Within r²SCAN+rVV10, MgAl2Te2Se2 (C2) is found to have a band centre from the valence band top (filled shells, Se 4p) of -2.44 eV.
Within r²SCAN+rVV10, BaAg2SiSe3S (Cm) is found to have a band centre from the valence band top (filled shells, Se 4p) of -3.41 eV, an electrons per atom (filled shells, S 3p) of 4.9 and a band centre from the valence band top (filled shells, S 3p) of -3.84 eV.
Within r²SCAN+rVV10, CsKMoSe4 (P2_1/m) is found to have a band centre from the valence band top (filled shells, Se 4p) of -1.87 eV.
Li3Y3TiTe8 (R-3m) was studied in r²SCAN+rVV10, where its band centre from the valence band top (filled shells, Te 5p) equals -2.22 eV.
Within r²SCAN+rVV10, BaYAgS3 (P21/m) is found to have a band centre from the valence band top (filled shells, S 3p) of -2.35 eV.
Within DFT-r2SCAN, Ba2TiTaS6 (R-3m) is found to have a band centre from the valence band top (filled shells, S 3p) of -3.11 eV.
Tl5AtCl4 (C2/m) was studied in r²SCAN+rVV10, where its band centre from the valence band top (filled shells, Cl 3p) equals -2.33 eV.
Within r²SCAN+rVV10, Cs2SnAs2S6 (P-3m1) is found to have a band centre from the valence band top (filled shells, As 4s) of -10.73 eV, an electrons per atom (filled shells, As 4p) of 2.8, an electrons per atom (filled shells, S 3p) of 4.7 and a band centre from the valence band top (filled shells, S 3p) of -2.36 eV.
Rb3SnBr7 (Cm) was studied in r²SCAN+rVV10, where its band centre from the valence band top (filled shells, Br 4p) equals -1.36 eV.
Ti2TeS6 (C2/m) was studied in r²SCAN+rVV10, where its band centre from the valence band top (filled shells, S 3p) equals -3.06 eV.
Within r²SCAN+U, Cs2PuBr5Cl (Cm) is found to have a band centre from the valence band top (filled shells, Br 4p) of -1.15 eV, an electrons per atom (filled shells, Cl 3p) of 5.4 and a band centre from the valence band top (filled shells, Cl 3p) of -1.77 eV.
BaIn2SnBr6 (R3) was studied in r²SCAN+rVV10, where its band centre from the valence band top (filled shells, Sn 5s) equals -5.24 eV, its electrons per atom (filled shells, Sn 5p) equals 1.4, its electrons per atom (filled shells, Br 4p) equals 5.5 and its band centre from the valence band top (filled shells, Br 4p) equals -2.27 eV.